Rh on the Al site (RhAl) in ordered In0.5Al0.5P (space group P-4m2) was studied in DD-RSH-CAM, where its shortest Rh–P bond length, q = -1 equals 2.38 Å, its off-centre displacement of the Rh atom at charge -1 equals 0.00 Å, its shortest Rh–P bond length, q = -2 equals 2.36 Å and its off-centre displacement of the Rh atom at charge -2 equals 0.23 Å.